Q: What does DFT-r2SCAN give for β-TiCl3 (P63/mcm) (bands: r2scan)?
A: The width W of the frontier d bands is 3.79 eV, the strongest hopping in the frontier d bands is 0.681 eV, the dimensions in which the strong hoppings join the ions is 1 and the spread of the frontier d orbitals' levels is 1.74 eV.

Q: What does DFT-PBEsol give for RbFeF3 (Cmmm)?
A: The width W of the frontier d bands is 2.24 eV, the strongest hopping in the frontier d bands is 0.287 eV and the spread of the frontier d orbitals' levels is 0.82 eV.

Q: What does DFT-PBEsol give for rutile VO$_2$?
A: The width W of the frontier d bands is 5.92 eV, the strongest hopping in the frontier d bands is 0.521 eV and the spread of the frontier d orbitals' levels is 3.26 eV.

Task: estimate the DFT-PBEsol result for Ca$_2$MoO$_4$ (C2/m, no. 12).
Answer: width W of the frontier d bands 1.55 eV, strongest hopping in the frontier d bands 0.279 eV and spread of the frontier d orbitals' levels 0.31 eV

Q: What does DFT-r2SCAN give for BaCo$_2$(PO$_4$)$_2$·H$_2$O (C2, no. 5) (bands: r2scan)?
A: The width W of the frontier d bands is 2.29 eV, the strongest hopping in the frontier d bands is 0.246 eV and the spread of the frontier d orbitals' levels is 1.78 eV.

Q: What does DFT-PBEsol give for Ba$_3$NiTa$_2$O$_9$ (P$\bar{3}$m1, no. 164)?
A: The width W of the frontier d bands is 0.32 eV, the strongest hopping in the frontier d bands is 0.037 eV and the spread of the frontier d orbitals' levels is 0.00 eV.

Q: What does DFT-PBEsol give for NaCrSi$_2$O$_6$ (C2/c, no. 15)?
A: The width W of the frontier d bands is 0.53 eV, the strongest hopping in the frontier d bands is 0.120 eV and the spread of the frontier d orbitals' levels is 0.05 eV.

Task: estimate the DFT-r2SCAN result for KFeSiO4 (P63) (bands: r2scan).
Answer: width W of the frontier d bands 1.80 eV, strongest hopping in the frontier d bands 0.124 eV and spread of the frontier d orbitals' levels 1.30 eV

Q: What does DFT-PBEsol give for CuF$_2$ (Pbca, no. 61)?
A: The width W of the frontier d bands is 1.26 eV, the strongest hopping in the frontier d bands is 0.133 eV, the dimensions in which the strong hoppings join the ions is 2 and the spread of the frontier d orbitals' levels is 0.00 eV.

Q: What does DFT-PBEsol give for Sr$_2$Ag(PO$_4$)$_2$ (C2/m, no. 12)?
A: The width W of the frontier d bands is 0.79 eV, the strongest hopping in the frontier d bands is 0.158 eV and the spread of the frontier d orbitals' levels is 0.00 eV.

Task: estimate the DFT-r2SCAN result for Sr$_2$ZrNbO$_6$ (P2$_1$/c, no. 14) (bands: r2scan).
Answer: width W of the frontier d bands 1.70 eV, strongest hopping in the frontier d bands 0.201 eV, dimensions in which the strong hoppings join the ions 3 and spread of the frontier d orbitals' levels 0.11 eV

Q: What does DFT-PBEsol give for Cu$_2$OF$_2$ (Fddd, no. 70)?
A: The width W of the frontier d bands is 1.54 eV, the strongest hopping in the frontier d bands is 0.167 eV and the spread of the frontier d orbitals' levels is 0.00 eV.